With HSE06 with spin–orbit coupling, we obtain for Sb substituting for Si in plane 3 (site 4, 4 Si neighbors) at the a-Ti0.50Si0.50/Si interface, sample 14 a ΔE_seg (bulk reference) of -0.753 eV and a ΦBn shift of -0.114 eV.
With HSE06 with spin–orbit coupling, we obtain for Se substituting for Si in plane 2 (site 1, 4 Si neighbors) at the a-Ti0.50Si0.50/Si interface, sample 14 a ΔE_seg (bulk reference) of -1.83 eV and a ΦBn shift of -0.0521 eV.
With kinetic Monte Carlo on PET-MAD (a learned potential), we obtain for O-covered Ru(0001) prepared by dosing 1 L of O2 at 450 K an O adatom coverage of 0.26 ML.
Calculations on the P hop via O-Si⁴⁺-O (Si(111)/SiO2 interface, model A, around site 20, ∠Si-O-Si 140°/120°, strain -3.1%) with PET-MAD (a learned potential) yield an E_final − E_initial for the jump of 0.340 eV and an energy barrier for the hop of 2.22 eV.
With RPA (GPAW), we obtain for an oxygen adlayer on an Ir(111) slab strained by -4.9% an O adatom adsorption energy (1/4 ML) of -1.41 eV, a differential adsorption energy of oxygen on going from 1/4 to 1/2 monolayer of -0.912 eV and an O adsorption energy (θ = 1/2 → 1 ML) of 0.426 eV.
With PET-MAD (a learned potential), we obtain for O hopping along Si⁰-Si²⁺-SiH2(for O) at a Si(111)/SiO2 interface, model A (entry 52: Si-Si 2.43 Å, Si-O-Si 142°) an E_final − E_initial for the jump of 0.257 eV and an energy barrier for the hop of 0.476 eV.
Calculations on the oxidative addition of the H3C–SnH3 bond to SiH2 with OrbMol (a learned potential, on PBE0 structures) yield a ΔE‡ for insertion of 3.27 kJ mol⁻¹ and an overall reaction energy of -252.64 kJ mol⁻¹.
Calculations on As for Si in plane 3 (site 1, with 3 Ge and 1 Si as neighbours) at a contact of amorphous Ti0.50(Si,Ge)0.50 on Si0.5Ge0.5, sample 7 with a tunnelling model on HSE06 with spin–orbit coupling yield a log₁₀ of contact resistivity ρc in Ω-cm² of -9.45.
With HSE06 (our DFT code, free layers: 2, layers: 4), we obtain for oxygen on Rh(111) at +1.5% strain an O adatom adsorption energy (1/4 ML) of -2.06 eV, a differential adsorption energy of oxygen on going from 1/4 to 1/2 monolayer of -1.72 eV, an O adsorption energy (θ = 1/2 → 1 ML) of -1.23 eV and a work function shift at 1/4 ML coverage of 0.92 eV.
Calculations on oxygen on a monolayer of Ru on Pt(111), after 3 L of O2 at 350 K with kinetic Monte Carlo on r2SCAN (VASP) yield an O adatom coverage of 0.092 ML.
Calculations on a Σ9(114) grain boundary in Mo with O in hole 3 and O for its roomy atom and O for its tight atom with r2SCAN (CP2K, on a learned potential's structure) yield a GB resistance-area product (RA) of 1.538 fΩ m².
Calculations on oxygen on +2%-strained Ni_ML/Co(0001) with PET-MAD (a learned potential) yield an O adatom adsorption energy (1/4 ML) of -3.55 eV, a differential adsorption energy of oxygen on going from 1/4 to 1/2 monolayer of -2.63 eV, an O adsorption energy (θ = 1/2 → 1 ML) of -0.907 eV and a ν⊥(O) at 1/4 ML of 536 cm-1.
Calculations on S substituting for Si in plane 1 (site 1, 4 Si neighbors) at the a-Pt0.50Si0.50/Si interface, sample 1 with a tunnelling model on HSE06 (VASP, unrelaxed) yield a log₁₀ of contact resistivity ρc in Ω-cm² of -9.24.
With r2SCAN (CP2K, on a learned potential's structure), we obtain for the Ru (10-13) GB with S at both interstitial site 2 and the large-volume substitutional site a GB resistance-area product (RA) of 0.8142 fΩ m².
With PET-MAD (a learned potential), we obtain for a Σ5(310) Mo grain boundary with C at interstitial sites 1 and 2 a GB segregation energy E_seg per defect of -1.83 eV, a grain boundary excess energy of -2.09 J/m² and an excess volume of 0.751 angstrom.
With a tunnelling model on r2SCAN (VASP, relaxed), we obtain for the Ga dopant occupying Si site 7 in the film of an a-Ti0.33(Si,Ge)0.67-on-Si0.5Ge0.5 contact (coordination 4 Ti + 2 Ge + 2 Si, sample 4) a log₁₀ of contact resistivity ρc in Ω-cm² of -8.90.
With OrbMol (a learned potential, on PBE0 structures), we obtain for the insertion of SiF(NH2) into H3CH2Si-Cl a prereactive complex binding energy of 11.25 kJ mol⁻¹, a ΔE‡ for insertion of 65.87 kJ mol⁻¹ and an overall reaction energy of -114.53 kJ mol⁻¹.
With PET-MAD (a learned potential), we obtain for the carbon diffusion step along S-Si⁴⁺-O (S replacing O, around 21, 141° and 117° Si-O-Si angles) in model A of the -2.0%-strained Si(110)–SiO2 boundary an E_form vs. the atom in crystalline Si of 2.48 eV and an E_final − E_initial for the jump of 1.99 eV.
Calculations on a Σ9(221) grain boundary in Cu with O in hole 1 and O in hole 2 and S for its tight atom with PET-MAD (a learned potential) yield a GB segregation energy E_seg per defect of -0.436 eV, a grain boundary excess energy of -0.218 J/m² and an excess volume of 1.88 angstrom.
With PET-MAD (a learned potential), we obtain for a Σ3(112) grain boundary in Ir with H in hole 2 and Si for its roomy atom a GB segregation energy E_seg per defect of -0.217 eV and an excess volume of 1.28 angstrom.
With r2SCAN (our DFT code, relaxing), we obtain for a Σ5(210) grain boundary in Ir with Si in hole 1 a GB segregation energy E_seg per defect of -1.45 eV, a grain boundary excess energy of 0.242 J/m², an excess volume of 0.897 angstrom and a GB resistance-area product (RA) of 0.6197 fΩ m².
With PET-MAD (a learned potential, unrelaxed), we obtain for Se substituting for Si in plane 2 (site 2, 4 Si neighbors) at the a-Ni0.50Si0.50/Si interface, sample 4 a ΔE_seg (bulk reference) of -0.773 eV.
Calculations on O hopping along CH2(for O)-Si⁴⁺-O at a Si(001)/SiO2 interface, model A (around 21: Si-O-Si 144° and 139°) with PET-MAD (a learned potential) yield an E_final − E_initial for the jump of 3.80 eV and an energy barrier for the hop of 4.16 eV.
With PET-MAD (a learned potential), we obtain for a Σ5(310) W GB with Si_W at the compressed site a GB segregation energy E_seg per defect of -0.398 eV and an excess volume of 1.12 angstrom.